## free-standing Hf0.5Zr0.5O2 slab (parent phase: polar orthorhombic Pca21, orientation: (001), cation layers: 6), polar axis c, Hf and Zr in alternate planes, 1×2 cell, with 2 × (OH⁻ added on the positive face and H⁺ added on the negative face), doped with 1 N for O and 1 F for O per 53 Å² cell, dopants in the outermost cation layer at the polarization's positive face
r2SCAN+rVV10 results
remark: not checked against measurements; includes a lasting rearrangement of the host; sensitive to the arrangement of H; the k-mesh can miss a band edge
ionisation potential at the positive polar surface: 6.35 eV
IE of the P⁻ face: 5.91 eV
electron affinity of the positive polar surface: 2.25 eV
E_vac − E_CBM at the negative polar face: 1.81 eV
calculated energy gap (counting any surface states): 4.1 eV